Simulation summary

[DFT-PBE] W4Nb (R-3m): density of electronic states g(E) within roughly 0.2 eV on either side of the Fermi level = 0.392 states/eV per atom
[PET-MAD-S 1.6 (machine-learned potential)] Hf4CN3 (Cmmm): atomic volume = 12 Å^3/atom